DFT results

ordered Sr$_{0.25}$Ca$_{0.75}$Cl$_2$ (#221) was studied in mBEEF, where its harmonic average of the effective mass of holes over crystal directions equals 1.240 m₀.
Within DFT (r2SCAN), MgCd$_3$HgS$_5$ (#160) is found to have a harmonic average of the effective mass of holes over crystal directions of 0.375 m₀.
AlGa$_5$N$_6$ (#146) was studied in DFT (LDA), where its harmonic average of the effective mass of holes over crystal directions equals 0.500 m₀.
Within DFT (PBEsol), NaCu2PSe4 (I-42m) is found to have a harmonic average of the effective mass of holes over crystal directions of 0.731 m₀.
Rb4BeP2 (R-3m) was studied in DFT (PBEsol), where its harmonic average of the effective mass of holes over crystal directions equals 1.699 m₀, its Voigt–Reuss–Hill shear modulus equals 7.80 GPa, its VRH-averaged elastic modulus E equals 20.30 GPa, its C$_{11}$ equals 29.79 GPa and its C$_{12}$ equals 11.77 GPa.
Ca4Mg4SeSTe6 (Pm) was studied in DFT (PBEsol), where its harmonic average of the effective mass of holes over crystal directions equals 0.361 m₀ and its max. Γ phonon freq. (computed cell) equals 311.9 cm-1.
GaAl$_2$PAs$_2$ (#119) was studied in SCAN, where its harmonic average of the effective mass of holes over crystal directions equals 0.254 m₀.
Within OFR2, Li$_2$CdI$_4$ (#65) (remark: doubtful) is found to have a harmonic average of the effective mass of holes over crystal directions of 1.027 m₀.
Within r2SCAN+D3(BJ)-ATM, ScAlWO$_6$ (#163) is found to have a harmonic average of the effective mass of holes over crystal directions of 0.941 m₀.
Within DFT (LDA), SrGe2Br5Cl (Cm) is found to have a harmonic average of the effective mass of holes over crystal directions of 1.485 m₀.
Within AK13, YSbS$_3$ (#11) is found to have a harmonic average of the effective mass of holes over crystal directions of 0.877 m₀.
Within r2SCAN+D3(BJ)-ATM, SrCdSn$_2$P$_4$ (#82) is found to have a harmonic average of the effective mass of holes over crystal directions of 0.233 m₀.
In$_2$Al$_3$GaP$_4$Sb$_2$ (#8) was studied in DFT (r2SCAN), where its harmonic average of the effective mass of holes over crystal directions equals 0.211 m₀, its max. Γ phonon freq. (computed cell) equals 417.5 cm-1 and its ΔE$_{mix}$ vs. Cm InGa$_2$P$_2$Sb and Cm InAl$_2$P$_2$Sb equals 1.564 meV per atom.
Within PBEsol+D3(BJ), MgIn$_2$SnAs$_4$ (#121) (remark: doubtful: the gap is so narrow that the bands may be inverted) is found to have a harmonic average of the effective mass of holes over crystal directions of 0.068 m₀.
Within DFT (r2SCAN), BaWS4 (I41/a) is found to have a harmonic average of the effective mass of holes over crystal directions of 1.417 m₀.
BaTiWO$_6$ (#149) was studied in r2SCAN+rVV10, where its harmonic average of the effective mass of holes over crystal directions equals 1.072 m₀.